{"compound": "GdCrOS2", "space_group": "C2/m", "method": "r2SCAN", "distance to the next valence band of its spin [eV]": 0.69}
{"compound": "Ba2PdAg3In4", "space_group": "P-4m2, #115", "method": "r2SCAN", "density [g/cm³]": 7.28}
{"compound": "NiRh6Ga", "space_group": "C2/m, #12", "method": "r2SCAN", "elastic constant (C46) [GPa]": 2.6}
{"compound": "ordered HgTe0.25Se0.25S0.5", "space_group": "I-42m, #121", "method": "r2SCAN+rVV10", "interband ε2 (3 eV)": 6.7, "interband ε2 (5 eV)": 7.7}
{"compound": "La2MgSi3", "space_group": "Fmmm, #69", "method": "r2SCAN", "mean interband ε2 from 800 to 2500 nm": 33}
{"compound": "Rb3Cr2NpSe6", "space_group": "C2/m", "method": "r2SCAN+rVV10", "mean electron effective mass [m_e]": 2.60}
{"compound": "CrVO4-type TlPO4", "method": "r2SCAN", "bulk modulus [GPa]": 75}
{"compound": "Sr2Rh9B6", "space_group": "P6/mmm", "method": "r2SCAN", "mean Bader charge (Sr) [e]": 1.40, "mean Bader charge (Rh) [e]": -0.29, "mean Bader charge (B) [e]": -0.03}
{"compound": "Mn(BH4)2", "space_group": "P-4n2, #118", "method": "r2SCAN", "net magnetic moment [μB/atom]": 0.00}
{"compound": "V6AuSn", "space_group": "Pm-3", "method": "r2SCAN", "sizes of spin moments (with spin-orbit coupling, V) [μB]": 1.33}
{"compound": "Sr2CaPbBr8", "space_group": "P2/m, #10", "method": "HSE06", "calculated band gap [eV]": 4.58}
{"compound": "Sr3PdSi2", "space_group": "P21/c, #14", "method": "r2SCAN shifted to the HSE06 gap", "refractive index at long wavelengths": 4.86, "electronic permittivity": 23.6, "refractive index at 589 nm": 3.08, "birefringence at long wavelengths": 1.472, "birefringence at 589 nm": 0.471, "onset of direct absorption at 1 per μm [eV]": 0.36}
{"compound": "ThPtH", "space_group": "P21/m, #11", "method": "r2SCAN", "volume [Å³/atom]": 17.4}
{"compound": "RbHIBr", "space_group": "Pm, #6", "method": "r2SCAN + SOC", "valence spin splitting [meV]": 0.00, "valence spin splitting coefficient α [eV Å]": 0.06, "conduction spin splitting [meV]": 0.00, "conduction spin splitting coefficient α [eV Å]": 0.09}
{"compound": "BaCu2H4", "space_group": "Cc, #9", "method": "HSE06", "calculated least direct gap [eV]": 2.77, "calculated band gap with spin-orbit coupling [eV]": 2.18}
{"compound": "YSeF", "space_group": "R-3m, #166", "method": "r2SCAN", "energy above hull [meV/atom]": 35, "cohesive energy [eV/atom]": 5.69, "density [g/cm³]": 4.88}
{"compound": "Sr4As2O", "space_group": "P21/m", "method": "r2SCAN+rVV10", "volume [Å³/atom]": 29.4}
{"compound": "CaCoTeO6", "space_group": "Cc, #9", "method": "r2SCAN+U", "electron mass (at 12° from the normal to the bc plane) [m_e]": 20, "electron mass (along b) [m_e]": 28}
{"compound": "Ge3SiO8", "space_group": "P3221", "method": "r2SCAN", "distance to the next valence band [eV]": 0.00}
{"compound": "C14H12BrClN2O4", "space_group": "P21, #4", "method": "r2SCAN+rVV10", "electrons per atom (filled shells, N 2p)": 3.4, "band centre from the valence band top (filled shells, N 2p) [eV]": -4.57, "electrons per atom (filled shells, Br 4p)": 5.0, "band centre from the valence band top (filled shells, Br 4p) [eV]": -2.01, "electrons per atom (filled shells, Cl 3p)": 5.1, "band centre from the valence band top (filled shells, Cl 3p) [eV]": -2.56}
{"compound": "Sc2PdPt3Si4", "space_group": "P-4m2", "method": "r2SCAN", "field gradient Vzz (Sc) [×10²¹ V/m²]": 1.93, "field gradient's asymmetry (Sc)": 0.10, "quadrupole coupling size (Sc) [MHz]": 10.2, "highest NQR line (Sc) [MHz]": 2.19, "field gradient Vzz (Pd) [×10²¹ V/m²]": 2.48, "field gradient's asymmetry (Pd)": 0.00}
{"compound": "ScHf2In3", "space_group": "P4/mmm, #123", "method": "r2SCAN", "shear modulus [GPa]": 56.1, "Young's modulus [GPa]": 140, "Poisson ratio": 0.25, "density [g/cm³]": 9.57, "hydrostatic bulk modulus [GPa]": 94.1, "universal anisotropy index": 0.36}
{"compound": "Tl4ZnBr6", "space_group": "P4/mnc, #128", "method": "r2SCAN+rVV10", "mean Bader basin volume (Tl) [Å³]": 29.2, "mean Bader basin volume (Zn) [Å³]": 12.2, "mean Bader basin volume (Br) [Å³]": 34.0}
{"compound": "HfMn4Al", "space_group": "F-43m, #216", "method": "r2SCAN", "shear modulus [GPa]": 74.8, "Young's modulus [GPa]": 173, "Poisson ratio": 0.16, "density [g/cm³]": 8.20, "hydrostatic bulk modulus [GPa]": 83.5, "universal anisotropy index": 0.12}
{"compound": "K4Ac3PaSe8", "space_group": "R-3m, #166", "method": "r2SCAN+rVV10", "electrons per atom (filled shells, Pa 5f)": 2.0, "band centre from the Fermi level (filled shells, Pa 5f) [eV]": -0.87, "electrons per atom (filled shells, Se 4p)": 4.7, "band centre from the Fermi level (filled shells, Se 4p) [eV]": -3.79}
{"compound": "NbZn4", "space_group": "Imma, #74", "method": "r2SCAN", "interband ε2 (0.5 eV)": 30, "interband ε2 (0.75 eV)": 33, "interband ε2 (1 eV)": 33, "interband ε2 (1.25 eV)": 24, "interband ε2 (1.5 eV)": 22, "interband ε2 (2 eV)": 19}
{"compound": "SrCu5P3", "space_group": "Cmcm, #63", "method": "r2SCAN", "resistivity times mean free path along worst axis [×10⁻¹⁶ Ω m²]": 41.7}
{"compound": "Y2TiSnO7", "space_group": "Imma, #74", "method": "r2SCAN", "bulk over shear modulus": 1.83, "longitudinal sound speed [km/s]": 7.71, "transverse sound speed [km/s]": 4.34, "mean sound speed [km/s]": 4.83, "Debye temperature [K]": 624, "minimum lattice thermal conductivity [W/(m K)]": 1.7}
{"compound": "Ti2FeCo", "space_group": "Fm-3m, #225", "method": "r2SCAN", "permittivity at 633 nm (ε1)": 9.9, "permittivity at 633 nm (ε2)": 28}
{"compound": "Cs2Bi2ZnSe5", "space_group": "Pnma, #62", "method": "r2SCAN+rVV10", "formation energy [eV/atom]": -0.92}
{"compound": "Ti4AlC2", "space_group": "Cmcm, #63", "method": "r2SCAN", "electrons per atom (filled shells, Ti 3d)": 2.8, "band centre from the Fermi level (filled shells, Ti 3d) [eV]": -2.05, "electrons per atom (filled shells, Al 3p)": 2.5, "band centre from the Fermi level (filled shells, Al 3p) [eV]": -2.14, "electrons per atom (filled shells, C 2p)": 3.4, "band centre from the Fermi level (filled shells, C 2p) [eV]": -3.17}
{"compound": "VRh5Pt6", "space_group": "Immm, #71", "method": "r2SCAN", "sizes of spin moments (with spin-orbit coupling, V) [μB]": 0.22, "net spin moment (with spin-orbit coupling) [μB per formula unit]": 0.00}